When Ga$_2$ZnO$_2$ in P2$_1$/c, #14 is calculated with DFT (r2SCAN), the density is 5.50 g/cc, the energy relative to competing phases is 35 meV/atom, the atomization energy per atom is 3.95 eV/atom and the electronic DOS g(E$_F$) is 0.05 per eV per atom.
We ran DFT (r2SCAN) on Al$_2$GaLiAs$_2$Se$_2$ in Pmc2$_1$, #26 and found that its density is 3.95 g/cc, its energy relative to competing phases is 13 meV/atom and its atomization energy per atom is 3.69 eV/atom.
When GeRuSiO$_6$ in P2$_1$, #4 is calculated with DFT (r2SCAN), the density is 5.02 g/cc, the energy relative to competing phases is 79 meV/atom, the atomization energy per atom is 5.48 eV/atom and the electronic DOS g(E$_F$) is 0.13 per eV per atom.
When W$_2$TaN$_5$ in Pc, #7 is calculated with DFT (r2SCAN), the density is 10.61 g/cc, the energy relative to competing phases is 109 meV/atom, the atomization energy per atom is 6.65 eV/atom and the electronic DOS g(E$_F$) is 0.12 per eV per atom.